Calculations on Zr2TaC2N in P3m1, No. 156 with r2SCAN+SOC yield a mean density of states in a window of roughly ±0.2 eV centred on EF of 0.276 states/eV per atom. Calculations on Ru_Co in Co2AlSi2 in P-3m1, No. 164 (1 in 12) with DFT-PBEsol yield a substitutional energy of 0.66 eV. Calculations on a (11-20) slab of Ga5N2As2Sb in R3m, No. 160 (3.7 Å film) with DFT-HSE06 (remark: doubtful: it includes the strain energy of another functional's geometry) yield a surface energy per unit area of -0.01 J m-2. Calculations on neutral Lu_K in KLuO2 in R-3m, No. 166 (28-atom cell) with DFT-r2SCAN yield a net spin magnetic moment per cell of 1.938 Bohr magnetons and a maximum site-projected spin moment of 0.531 Bohr magnetons. With PET-OMat-S+D3(BJ) (machine-learned potential), we obtain for C7NH3Se in P1, No. 1 a V/N of 11.4 A^3/atom. Calculations on Ga_Cu in infinite-layer CaCuO2 (1 in 8) with DFT-HSE06 (remark: doubtful: it includes the strain energy of another functional's geometry) yield a substitutional energy of -2.13 eV. Calculations on a 2D sheet of Pt2SSe2Te in P21, No. 4 (4 layers) with DFT-r2SCAN (remark: doubtful) yield an electron affinity of 5.37 eV. With DFT-PBEsol, we obtain for a (101) slab of K3OBr in P4/mbm, No. 127 (10.6 Å film) an electron affinity of 1.02 eV. Calculations on Cu_Zn in MgHgZn2Se4 in I-42m, No. 121 (1 in 8) with MACE-MPA-0 (machine-learned potential) yield a substitutional energy of 1.17 eV. Calculations on a (101) slab of SrMnSb2 in P4/nmm, No. 129 (4.1 Å film) with DFT (LDA) (remark: not the ground state) yield a total magnetic moment per atom of 0.87 μB/atom. With DFT-r2SCAN, we obtain for a (001) slab of BaNiGe in Cmce, No. 64 (7.7 Å film) an E_vac − EF of 3.96 eV. With PBEsol+D3(BJ), we obtain for neutral V_As in InAlAsSb in P-4m2, No. 115 (32-atom cell, from the pure elements) (remark: doubtful: it includes the strain energy of another functional's geometry) an energy of formation of 2.89 eV.